Compound	Space group	Case	Theory	Remark	Result
wurtzite ZnO	P63mc	Sb on Zn's site, charge +2, spin 1/2, about C3v symmetry, nucleus: O with 4 Zn at 1.97 to 2.05 Å, 3.11 Å from the atom with the most spin	DD-PBE0 on HSE06 geometries	this charge is never the stable one	isotropic ¹⁷O hyperfine coupling a -11.7 MHz; axial ¹⁷O hyperfine coupling b (A∥ = a + 2b) -2.62 MHz; quadrupole coupling eQVzz/h of ¹⁷O 0.38 MHz; net spin on the atom (in its Voronoi cell) 0.017 electrons
InGaZnO₄	P2/m, no. 10	P-for-O substitution (PO), Ga and Zn ordered in rows, charge +2, spin 1/2, on the O site with 2 Ga and 2 Zn at a mean 2.03 Å, about C1 symmetry, nucleus: O with 2 Ga at 1.94 to 1.96 Å and 2 Zn at 1.99 to 2.07 Å, 3.26 Å from the atom with the most spin	r2SCAN on HSE06 geometries	this charge is never the stable one; in a test radical the isotropic part was over 25% off the all-electron value	isotropic ¹⁷O hyperfine coupling a -23.9 MHz; axial ¹⁷O hyperfine coupling b (A∥ = a + 2b) -8.45 MHz
monoclinic HfO₂	P2₁/c, no. 14	Ru-for-Hf substitution (RuHf), charge +2, spin 1, about C1 symmetry, nucleus: O with 1 Ru at 1.91 Å and 2 Hf at 2.19 Å, 1.91 Å from the atom with the most spin	HSE06	-	isotropic ¹⁷O hyperfine coupling a -8.71 MHz; axial ¹⁷O hyperfine coupling b (A∥ = a + 2b) -14.2 MHz; quadrupole coupling eQVzz/h of ¹⁷O -6.48 MHz; field-gradient asymmetry η 0.40; net spin on the atom (in its Voronoi cell) 0.214 electrons; net s spin on the atom (in its PAW sphere) 0.003 electrons
α-quartz SiO₂	P3₂21, no. 154	H–vacancy defect pair (Hᵢ–Va_O), charge 0, spin 1/2, about C1 symmetry, nucleus: O with 2 Si at 1.61 to 1.62 Å, 3.36 Å from the atom with the most spin	r2SCAN on HSE06 geometries	this charge is never the stable one; in a test radical the isotropic part was over 25% off the all-electron value	isotropic ¹⁷O hyperfine coupling a -13.7 MHz; axial ¹⁷O hyperfine coupling b (A∥ = a + 2b) -2.22 MHz
ordered Hf₀.₅Zr₀.₅O₂	Pc, no. 7	Cu-for-Hf substitution (CuHf), polar orthorhombic phase, Hf and Zr in alternate (001) planes, charge -2, spin 1/2, about C1 symmetry, nucleus: O with 2 Zr at 1.95 to 2.05 Å and 1 Cu at 2.21 Å, 2.21 Å from the atom with the most spin	DD-PBE0 on HSE06 geometries	-	isotropic ¹⁷O hyperfine coupling a 2.19 MHz; axial ¹⁷O hyperfine coupling b (A∥ = a + 2b) -0.63 MHz; net spin on the atom (in its Voronoi cell) -0.003 electrons
cubic In₂O₃	-	Zn-for-In substitution (ZnIn), charge +1, spin 1, on the In site with 6 O at a mean 2.19 Å, about C2 symmetry, nucleus: O with 3 In at 2.16 to 2.27 Å, with the most spin, mean of 2 alike	DD-PBE0 on HSE06 geometries	a lower, rearranged state exists	isotropic ¹⁷O hyperfine coupling a -22.4 MHz; axial ¹⁷O hyperfine coupling b (A∥ = a + 2b) -59.8 MHz; quadrupole coupling eQVzz/h of ¹⁷O -12.7 MHz; net spin on the atom (in its Voronoi cell) 0.797 electrons
β-Ga₂O₃	-	Mn-for-Ga substitution (MnGa), charge +1, spin 3/2, on the Ga site with 6 O at a mean 2.00 Å, about Cs symmetry, nucleus: O with 3 Ga at 1.89 to 2.13 Å and 1 Mn at 1.92 Å, 1.92 Å from the atom with the most spin	DD-PBE0 on HSE06 geometries	-	isotropic ¹⁷O hyperfine coupling a 1.27 MHz; axial ¹⁷O hyperfine coupling b (A∥ = a + 2b) 3.05 MHz; net spin on the atom (in its Voronoi cell) -0.029 electrons
corundum (Al₂O₃)	-	N–N defect pair (NO–NO), charge +2, spin 1, about C1 symmetry, nucleus: O with 4 Al at 1.85 to 2.01 Å, 3.24 Å from the atom with the most spin	r2SCAN on HSE06 geometries	in a test radical the isotropic part was over 25% off the all-electron value	isotropic ¹⁷O hyperfine coupling a -6.38 MHz; axial ¹⁷O hyperfine coupling b (A∥ = a + 2b) -2.89 MHz